{"compound": "single oxygen vacancy flanked by 2 N that substitute for 2 O, near the interface of amorphous La₂O₃ on amorphous SiO₂", "system": "1.8 Å into the amorphous La2O3 from interface 1", "method": "r²SCAN", "remark": "one site in one model; a metastable level in HSE06; the glass itself may hold the carrier; a lower electronic state wasn't relaxed; the defect moves or rebonds away from this site; includes a wider rearrangement of the stack; the same calculation in HSE06 missed its lab check", "transition level above valence band of amorphous La2O3 (-1/-2) [eV]": 3.68}